Mg$_{9}$Fe$_{3}$Al$_{8}$Si$_{12}$O$_{48}$ in C2 | r2SCAN+U (remark: the magnetic order is undecided) | magnetic moment 0.1 Bohr magnetons per atom
KZr$_{5}$N$_{6}$ in P$\bar{3}$m1 | r²SCAN | atomic volume 13 Å3/atom
Cs2YReN4 in Pmn21 | r²SCAN | calculated direct band gap 2.41 eV
InGeSiAs in Pmn21 | r2SCAN+rVV10 | enthalpy of formation -0.1 eV per atom